1. In2S2Se monolayer, α-In2Se3 structure, sulfur-indium-sulfur-indium-selenium from the bottom, the polar form is the one with its fourfold metal below, uniform polarization reversal at fixed lattice, at the transition state: r2SCAN+rVV10 (remark: not checked against measurements) min. In-S bond length (In CN 6) 2.52 angstrom, max. In-S distance (In CN = 6) 3.04 angstrom, In–S distance, CN(In) = 4 2.42 angstrom, min. In-Se bond length (In CN 4) 2.59 angstrom, max. In-Se distance (In CN = 4) 2.63 angstrom